With HSE06 hybrid DFT, we obtain for ZrV4Mo (F-43m, cubic) a density of electronic states g(E) within roughly 0.4 eV on either side of the Fermi level of 1.013 states/eV per atom.
With GGA-PBEsol, we obtain for NbMo2CrC2 (P3m1, trigonal) (remark: doubtful: the average over energy may be far from the value at the Fermi level itself, and can even change the other way) a density of electronic states g(E) within roughly 0.4 eV on either side of the Fermi level of 0.581 states/eV per atom.
With GGA-PBEsol, we obtain for a neutral vacancy on the Ge sublattice (VGe) (next to 2 Ge and 8 Ti) in Ti4WGe3 (C2/c, monoclinic) (32-atom simulation cell) (remark: doubtful: it relaxed to a cell whose proportions differ from the given one's by over 8%) a density of electronic states g(E) within roughly 0.4 eV on either side of the Fermi level of 0.903 states/eV per atom.
With BLYP, we obtain for ZrNbW4 (F-43m, cubic) a density of electronic states g(E) within roughly 0.4 eV on either side of the Fermi level of 0.675 states/eV per atom.